{"formula": "F⁻ formation from gaseous IrHF3 by electron-induced ion-pair dissociation, leaving IrHF2⁺", "xc": "CCSD(T)//ωB97X-D3(BJ)", "remark": "not checked against measurements", "thermodynamic threshold (T = 0 K) [eV]": 9.84}
{"formula": "gas-phase InF2⁺ production via e⁻ + InF2(OH) → InF2⁺ + OH + 2e⁻", "xc": "B2GP-PLYP-D3(BJ)//ωB97X-D3(BJ)", "remark": "not checked against measurements", "thermodynamic threshold (T = 0 K) [eV]": 12.43}
{"formula": "dissociative electron ionisation of isolated SiCl3(NH3) (products: SiCl3, NH3⁺, 2 e⁻)", "xc": "r²SCAN-D4//ωB97X-D3(BJ)", "remark": "not checked against measurements", "thermodynamic threshold (T = 0 K) [eV]": 10.28}
{"formula": "dissociative electron ionisation of an isolated MoOS molecule into MoO⁺, atomic sulfur and 2 outgoing electrons", "xc": "PBE0-D3(BJ)//ωB97X-D3(BJ)", "remark": "not checked against measurements; a ground state's spin is unsure", "thermodynamic threshold (T = 0 K) [eV]": 12.31}
{"formula": "dissociative electron capture by gaseous CrOBr to give CrO⁻ and atomic bromine", "xc": "r²SCAN-D4//ωB97X-D3(BJ)", "remark": "not checked against measurements; a ground state's spin is unsure", "thermodynamic threshold (T = 0 K) [eV]": 2.54}
{"formula": "gas-phase dissociative ionization e⁻ + SiF2(OMe) → SiF(OMe)⁺ + F + 2 e⁻", "xc": "ωB97M-V//ωB97X-D3(BJ)", "remark": "not checked against measurements", "thermodynamic threshold (T = 0 K) [eV]": 13.84}
{"formula": "gas-phase dissociative electron attachment e⁻ + LaMeCl2 → LaMeCl + Cl⁻", "xc": "ωB97M-V//ωB97X-D3(BJ)", "remark": "not checked against measurements", "thermodynamic threshold (T = 0 K) [eV]": 1.80}
{"formula": "Cl⁻ production by DEA to gas-phase RuO2Cl2 with RuO2Cl as the neutral fragment", "xc": "CCSD(T)//ωB97X-D3(BJ)", "remark": "not checked against measurements; some of this molecule's thresholds have a large triples correction", "thermodynamic threshold (T = 0 K) [eV]": -1.22}
{"formula": "gas-phase dissociative electron attachment e⁻ + Ta(NEtMe) → Ta + NEtMe⁻", "xc": "r²SCAN-D4//ωB97X-D3(BJ)", "remark": "not checked against measurements; an atom's spin-orbit lowering may be too small", "thermodynamic threshold (T = 0 K) [eV]": 3.16}
{"formula": "the gas-phase dissociative electron attachment e⁻ + LaCl2(NEtMe) → LaCl2 + NEtMe⁻", "xc": "ωB97M-V//ωB97X-D3(BJ)", "remark": "not checked against measurements", "thermodynamic threshold (T = 0 K) [eV]": 3.27}
{"formula": "gas-phase ion-pair formation e⁻ + ZrF(NMe2) → Zr(NMe2)⁺ (rearranged) + F⁻ + e⁻", "xc": "r²SCAN-D4//ωB97X-D3(BJ)", "remark": "not checked against measurements; a ground state's spin is unsure", "thermodynamic threshold (T = 0 K) [eV]": 9.12}
{"formula": "the gas-phase dissociative electron attachment e⁻ + Si(NiPr2) → Si + NiPr2⁻", "xc": "PBE0-D3(BJ)//ωB97X-D3(BJ)", "remark": "not checked against measurements", "thermodynamic threshold (T = 0 K) [eV]": 3.19}